Computed values

Task: estimate the PET-OMAD-S (machine-learned potential) result for Lu2CH2 [No. 119].
Answer: formation energy -0.1 eV per atom

Task: estimate the GGA-PBE result for CuZnSn2O6 [No. 146].
Answer: formation energy -1.3 eV per atom

Q: What does TPSS give for K2BaMgP2O8 [P-3m1] (remark: doubtful: it includes the strain energy of another functional's geometry)?
A: The formation energy is -2.6 eV per atom.

Q: What does GGA-PBE give for NbCoSi2 [No. 123]?
A: The formation energy is -0.3 eV per atom.

Task: estimate the GGA-PBE result for CdTi4P4S [No. 139] (remark: doubtful: it includes the strain energy of another functional's geometry).
Answer: formation energy -0.6 eV per atom

Task: estimate the PET-OMat-S (machine-learned potential) result for Ta3Nb4N7 [No. 139] (ordered, space group I4/mmm, 57% unlike pairs).
Answer: formation energy -1.0 eV per atom

Task: estimate the r²SCAN result for ordered W0.25Mo0.75S2 [No. 187] (remark: doubtful: it includes the strain energy of another functional's geometry).
Answer: formation energy -1.0 eV per atom

Task: estimate the rev-vdW-DF2 result for ordered Ga0.5Sc0.5N [No. 123].
Answer: formation energy -1.1 eV per atom

Q: What does DFT-LDA give for LiInO2 [No. 194]?
A: The formation energy is -1.9 eV per atom.

Task: estimate the r²SCAN result for NaRbSn2I6 [No. 123] (remark: doubtful: it includes the strain energy of another functional's geometry).
Answer: formation energy -1.0 eV per atom

Task: estimate the r²SCAN result for Cs2Ag2SiGeO6 [No. 5].
Answer: formation energy -1.7 eV per atom

Q: What does LAK give for Y2PdInSi4 [No. 123] (remark: doubtful: it includes the strain energy of another functional's geometry)?
A: The formation energy is -0.2 eV per atom.

Q: What does WC give for MgCd5S3Se3 [No. 156] (remark: doubtful: it includes the strain energy of another functional's geometry)?
A: The formation energy is -0.7 eV per atom.

Task: estimate the LAK result for HfTiNO [No. 160] (remark: doubtful: it includes the strain energy of another functional's geometry).
Answer: formation energy -2.1 eV per atom

Task: estimate the DFT-LDA result for 4H-SiC [No. 186] (initialized in form 1 of P63mc) (remark: doubtful: it includes the strain energy of another functional's geometry).
Answer: formation energy -0.3 eV per atom
Experiment gives it a formation enthalpy of -66.6 kJ/mol (4H).

Task: estimate the DFT-LDA result for Mn2SeSO8 [No. 38] (remark: doubtful: it includes the strain energy of another functional's geometry).
Answer: formation energy -1.4 eV per atom

Q: What does PBE+D3(BJ) give for Ti2NbMoS8 [No. 156]?
A: The formation energy is -1.2 eV per atom.

Task: estimate the PBE+D3(BJ) result for Ca3AsNbO7 [No. 107].
Answer: formation energy -2.5 eV per atom

Q: What does PET-MAD-S 1.6 (machine-learned potential) give for AsGaS2Te [No. 44] (remark: doubtful: it relaxed to a cell whose proportions differ from the given one's by over 8%)?
A: The formation energy is -0.2 eV per atom.

Task: estimate the GGA-PBEsol result for YSi2TaO8 [No. 119] (remark: doubtful: it includes the strain energy of another functional's geometry).
Answer: formation energy -3.1 eV per atom

Task: estimate the DFT-LDA result for InTiF4 [No. 215].
Answer: formation energy -2.6 eV per atom

Q: What does PET-MAD-S 1.6 (machine-learned potential) give for NaAlSSe [No. 160]?
A: The formation energy is -1.1 eV per atom.

Q: What does GGA-PBEsol give for ZnCdGaAl3O8 [R3m]?
A: The formation energy is -2.4 eV per atom.

Task: estimate the SevenNet-0 (machine-learned potential) result for W2MoCrN4 [No. 164].
Answer: formation energy -0.4 eV per atom

Q: What does AM05 give for SnZnO2 [No. 12] (remark: doubtful: it includes the strain energy of another functional's geometry)?
A: The formation energy is -1.1 eV per atom.

Task: estimate the revPBE result for CrSeO4 [No. 15].
Answer: formation energy -0.7 eV per atom

Q: What does PBE+U give for RbGd2Si4 [Ima2]?
A: The formation energy is -0.2 eV per atom.

Q: What does SevenNet-l3i5 (machine-learned potential) give for MgSiP2 [No. 33]?
A: The formation energy is -0.4 eV per atom.

Q: What does GGA-PBEsol give for elpasolite Cs2LiLaCl6?
A: The formation energy is -2.2 eV per atom.

Q: What does GGA-PBE give for TiNbSi2 [R-3m] (remark: doubtful: it includes the strain energy of another functional's geometry)?
A: The formation energy is -0.3 eV per atom.

Task: estimate the r²SCAN result for ordered Sn0.5Si0.5C [No. 156].
Answer: formation energy 0.9 eV per atom

Task: estimate the DFT-LDA result for As2P5I3 [No. 8] (remark: doubtful: it includes the strain energy of another functional's geometry).
Answer: formation energy 0.0 eV per atom